DFT results

formula; system; theory; DOS within ~0.2 eV of EF [states/eV per atom]
perovskite SrIrO3; (100) facet, t_film = 5.6 Å; r²SCAN+SOC; 0.492
IrRh4; (110)-oriented slab, slab thickness ca. 8 Å, Miller indices {210} in the underlying cubic lattice, Cu substitution at the outermost Rh positions; HSE12s; 0.765